Computed values

Q: What does DFT-r2SCAN give for the N–B complex (N$_\text{i}$–B$_\text{Ga}$) in hexagonal GaN (charge +1, Cs symmetry, local vibrational mode: the 4th highest of 8) (remark: may lie within the host's longitudinal optical band)?
A: The harmonic vibrational frequency is 768 cm-1, the harmonic frequency ω with nitrogen-15 substituted for the defect's nitrogen-14 atom is 767 cm-1 and the harmonic wavenumber ν̃ after ¹¹B → ¹⁰B isotope substitution of the defect boron atom is 783 cm-1.

Task: estimate the r2SCAN+rVV10 result for the band of the symmetric Ge-Si stretch of SiH2 bonded to two Ge (one mode per cell) at the reacting site before the step SiH2* → SiH* + H* (bridging neighbouring atoms of two dimers in one row (Ge and Ge)) on otherwise clean Si(001)-2×1, with its top layer of Ge (2.4 nm² cell) (remark: less sure, as it couples to atoms that were held).
Answer: harmonic frequency 316 cm-1 and ω$_{harm}$ (D in place of H) 307 cm-1

Q: What does rev-vdW-DF2 give for the band of the antisymmetric C-H stretch of CH2 bonded to C and Zn (mixed with the antisymmetric C-H stretch of CH3 bonded to C; one mode per cell) at the reacting site before the step ZnEt* → Zn* + Et* (earlier: ZnEt2 dissociates at its bond to Et) on bare Ru(0001) surface (cell covering 1.0 square nanometres) (remark: such values missed their lab check in r2SCAN+rVV10)?
A: The harmonic frequency is 2990 cm-1.

Q: What does PBEsol at r2SCAN's lattice give for the Zr–B complex (Zr$_\text{Al}$–B$_\text{Al}$) in 2H-AlN (charge +1, C1 symmetry, local vibrational mode: the 2nd highest of 3 found about its light atoms, mostly of atoms other than the defect's B, in a phonon gap) (remark: its lab check passed, but had no case like this; the structure may be metastable in r2SCAN; the defect has a further local mode, which wasn't calculated)?
A: The harmonic vibrational frequency is 595 cm-1.

Task: estimate the r2SCAN+rVV10 result for the band of the O-H stretch of OH bonded to Hf and Si (one mode per cell) at the reacting site after the step Hf-O-H* + SiMe3(NMe2) → Hf-O-SiMe3* + HNMe2 (earlier: HfCl4 binds at O-H and loses Cl as HCl, then H2O replaces the grafted group's Cl with OH, releasing HCl (three times)) on (101)-oriented alpha-cristobalite SiO$_{2}$ with 4.9 Q3 Si-OH surface sites per nm² (cell covering 1.6 square nanometres) (remark: such values missed their lab check in r2SCAN+rVV10; the product may have lower forms).
Answer: harmonic frequency 3710 cm-1, anharmonic vibrational frequency in the Morse approximation 3520 cm-1 and ω$_{harm}$ (D in place of H) 2701 cm-1

Task: estimate the r2SCAN+rVV10 result for the band of the N-C stretch of CH3 bonded to N (mixed with the C-C stretch of CH3 bonded to C; the 3rd highest in wavenumber of 3 such; 3 modes per cell) at the reacting site after the step Hf(NEtMe)4 → Hf(NEtMe)3* + NEtMe* on clean p(2×2)-reconstructed Ge(100) surface with asymmetric dimers (cell covering 1.3 square nanometres) (remark: the product may have lower forms).
Answer: intensity-weighted band center in the harmonic approximation 997 cm-1

Task: estimate the DFT-PBEsol result for the band of the antisymmetric Si-Cl stretch of Cl bonded to Si (3 modes per cell) at the reacting site before the step O-Si(SiCl3)Cl2* + H2O → O-Si(SiCl3)Cl(OH)* + HCl (earlier: Si2Cl6 binds at O-H and loses Cl as HCl; SiCl3 = trichlorosilyl) on OH-terminated amorphous InGaZnO$_{4}$ (6.9 OH nm⁻²) (cell covering 1.2 square nanometres) (remark: such values missed their lab check in r2SCAN+rVV10; one small patch, and a learned potential made the glass).
Answer: intensity-weighted band center in the harmonic approximation 560 cm-1

Task: estimate the RPBE at r2SCAN's lattice result for the N–Hf complex (N$_\text{O}$–Hf$_\text{Zr}$) in baddeleyite (ZrO$_{2}$) (charge +4, at a 3-fold site of O, C1 symmetry, local vibrational mode: the 2nd highest of 2, an asymmetric O-N-O stretch) (remark: its lab check passed, but had no case like this).
Answer: harmonic vibrational frequency 909 cm-1

Q: What does r2SCAN+rVV10 give for the band of the bend of CH bonded to two C and Ru (mixed with the C-C stretch of CH bonded to two C and Ru; the 3rd highest in wavenumber of 5 such; 5 modes per cell) at the reacting site after the step Ru(EtCp)2 → C14H17Ru* + H* (Ru(EtCp)2 dissociates at a C-H bond of an ethyl's CH3) on bare Ir(111) surface (cell covering 1.0 square nanometres) (remark: such values missed their lab check in r2SCAN+rVV10; the product may have lower forms)?
A: The intensity-weighted band center in the harmonic approximation is 1053 cm-1 and the ω$_{harm}$ (D in place of H) is 801 cm-1.

Q: What does RPBE at r2SCAN's lattice give for Mg on Al's site next to N on O's site in alpha-Al2O3 in R-3c (charge +2, C1 symmetry, local vibrational mode: the only one) (remark: its lab check passed, but had no case like this; may lie within the host's longitudinal optical band)?
A: The harmonic vibrational frequency is 882 cm-1.

Q: What does RPBE at r2SCAN's lattice give for the Li–Be complex (Li$_\text{i}$–Be$_\text{Ga}$) in β-Ga$_{2}$O$_{3}$ (charge 0, at a 4-fold site of Ga, Cs symmetry, local vibrational mode: the highest of 2) (remark: its lab check passed, but had no case like this)?
A: The harmonic vibrational frequency is 993 cm-1.

Q: What does RPBE at r2SCAN's lattice give for the Y–N complex (Y$_\text{Hf}$–N$_\text{O}$) in HfZrO$_{4}$ in No. 7 (polar orthorhombic phase, Hf and Zr in alternate (001) planes, charge +3, at a 3-fold site of O, C1 symmetry, local vibrational mode: the 2nd highest of 2, mainly a stretch of O-N) (remark: its lab check passed, but had no case like this)?
A: The harmonic vibrational frequency is 943 cm-1.

Task: estimate the rev-vdW-DF2 result for the band of the bend of OH bonded to two Hf (the higher in wavenumber of 2 such; one mode per cell) at the reacting site after the step O-H* + ZrCl4 → O-ZrCl3* + HCl on hydroxyl-terminated monoclinic HfO$_{2}$($\bar{1}$11) with 2.3 terminal and 2.3 bridged OH per nm² (cell covering 1.3 square nanometres) (remark: such values missed their lab check in r2SCAN+rVV10; the product may have lower forms).
Answer: harmonic frequency 1078 cm-1

Q: What does rev-vdW-DF2 give for the band of the antisymmetric N-H stretch of weakly hydrogen-bonded NH2 bonded to Hf and Si (the higher in wavenumber of 2 such; one mode per cell) at the reacting site before the step N-HfCl(NH2)2* + NH3 → N-Hf(NH2)3* + HCl (earlier: HfCl4 binds at N-H and loses Cl as HCl, then NH3 replaces the grafted group's Cl with NH2, releasing HCl (twice)) on β-Si$_{3}$N$_{4}$(0001) covered with NH$_{2}$ (6.0 nm⁻²) and NH (6.0 nm⁻²) (cell covering 1.5 square nanometres) (remark: such values missed their lab check in r2SCAN+rVV10)?
A: The harmonic frequency is 3487 cm-1.

Q: What does DFT-r2SCAN give for Si on In's site next to interstitial H in zinc-blende InP in F-43m (charge 0, C3v symmetry, local vibrational mode: the 2nd highest of 7, a bend or wag of H across its bond to Si, 2-fold degenerate)?
A: The harmonic vibrational frequency is 899 cm-1, the harmonic vibrational frequency (64-site supercell, single k-point) is 907 cm-1 and the ω$_{harm}$ (defect H → D) is 643 cm-1.

Task: estimate the RPBE at r2SCAN's lattice result for N on O's site next to N on O's site in cubic Sc2O3 in Ia-3 (charge +1, C2 symmetry, local vibrational mode: the only one, mainly a stretch of N-N) (remark: its lab check passed, but had no case like this).
Answer: harmonic vibrational frequency 1103 cm-1